Calculated properties

Within DFT-HSE06, Mn_Al in corundum (Al2O3) (charge -1, spin 5/2, about C3 symmetry, nucleus: O with 3 Al at 1.80 to 1.92 Å and 1 Mn at 1.99 Å, 1.99 Å from the atom with the most spin, mean of 3 alike) is found to have a net p spin on the atom (in its PAW sphere) of 0.032 electrons.

The (Y_Zr + Cl_O) complex in baddeleyite (ZrO2) (charge +1, spin 1/2, on the O site with 3 Zr at a mean 2.09 Å, about C1 symmetry, nucleus: O with 3 Zr at 2.04 to 2.18 Å, 2.65 Å from the atom with the most spin) was studied in DFT-HSE06 (remark: this charge is never the stable one), where its net p spin on the atom (in its PAW sphere) equals 0.042 electrons.

Within DFT-HSE06, N on O's site next to Na on Mg's site in MgO (Fm-3m) (charge 0, spin 1, about C2v symmetry, nucleus: O with 6 Mg at 2.09 to 2.15 Å, 2.92 Å from the atom with the most spin, mean of 2 alike) is found to have a net p spin on the atom (in its PAW sphere) of 0.046 electrons.

C on N's site next to Si on B's site in BN (F-43m) (charge +1, spin 1/2, about C3v symmetry, nucleus: N with 4 B at 1.56 Å, 4.24 Å from the atom with the most spin, mean of 3 alike) was studied in DFT-HSE06 (remark: probably depends on the cell's size), where its net p spin on the atom (in its PAW sphere) equals 0.013 electrons.

The (Lu_Hf + C_O) complex in baddeleyite-type HfO2 (charge +2, spin 1/2, on the O site with 3 Hf at a mean 2.08 Å, about C1 symmetry, nucleus: O with 1 C at 1.37 Å, 1 Hf at 2.13 Å and 1 Lu at 2.28 Å, 1.37 Å from the atom with the most spin) was studied in DFT-HSE06, where its net p spin on the atom (in its PAW sphere) equals 0.090 electrons.